Computed values

| Crystal | Symmetry | System | Functional | Calculated energy gap [eV] | measured |
|---|---|---|---|---|---|
| CsK3Hg4Sb4 | P2/m | +4.5% uniaxial strain along [100], other dimensions held | DFT (PBE) | 0.00 | - |
| InGaAs2 | P3m1 | - | HSE06 hybrid DFT | 0.16 | Ga0.5In0.5As (alloy): band gap = 0.8 eV (polycrystal, 100 K, direct, n = 5e16 to 2.5e18 cm-3, photoconductivity) |
| CrPS4 | - | 2D sheet | HSE06 hybrid DFT | 2.20 | - |
| Zr3MoN4 | Cmmm | [010] axis strained uniaxially by -0.75% | r2SCAN meta-GGA | 0.00 | - |
| BaSrZr2O6 | P4/mmm | (001) biaxial strain, ε = +3.6% | PBE0@PBE | 5.55 | - |
| CoNiIn | P3m1 | +3% (0001) biaxial strain, out-of-plane dimension fixed | DFT (PBE) | 0.00 | - |
| Cs5NaSe3 | P-62m | lattice parameters set to Rb5NaSe3 values | HSE06@PBE | 2.19 | - |
| TlGeBrI2 | Cm | lattice parameters set to CsGeBrI2 values | PBEsol0 | 2.00 | - |